Simulation summary

A 2D sheet of ordered GeSe0.75S0.25 was studied in HSE06 (remark: doubtful: it includes the strain energy of another functional's geometry), where its ΔE_mix vs. isostructural 2D GeSe and 2D GeS equals 9.669 meV/atom.
Within HSE06, a 2D sheet of ordered GeSe0.5S0.5 (remark: doubtful: it includes the strain energy of another functional's geometry) is found to have a ΔE_mix vs. isostructural 2D GeSe and 2D GeS of -1.811 meV/atom.